* CuCoS2O8 (P21/c, no. 14): r²SCAN+U magnetization M 0.00 μB per atom
* Sn4InV (P4/mcc, no. 124): r2SCAN magnetization M 0.00 μB per atom
* SnMn2Rb3Cl9 (P-3m1, no. 164): r²SCAN+U+rVV10 magnetization M 0.00 μB per atom
* Li5Co3O8 (P1): r²SCAN+U magnetization M 0.00 μB per atom
* VRbF4 (C2/c, no. 15): r²SCAN+U magnetization M 0.33 μB per atom
* Gd3AgO6 (P-1): r2SCAN magnetization M 0.00 μB per atom
* PuNaO2 (C2/c, no. 15): r²SCAN+U magnetization M 1.25 μB per atom
* Nb2WTe4Se2 (R3m): r²SCAN+rVV10 magnetization M 0.00 μB per atom
* U3PbCs3Se8 (R-3m, no. 166): r²SCAN+rVV10 magnetization M 0.47 μB per atom
* CuGaRhO4 (P4122): r²SCAN+U magnetization M 0.14 μB per atom
* K2NaAgF6 (Fm-3m): r2SCAN magnetization M 0.00 μB per atom
* CrCu4Li3O8 (C2/m, no. 12): r²SCAN+U magnetization M 0.19 μB per atom